DFT results

At the HSE06@PBE level, ordered W0.25Mo0.75Te2 in No. 187 (+2% [1-100] uniaxial strain) shows a calculated smallest direct gap of 1.303 eV.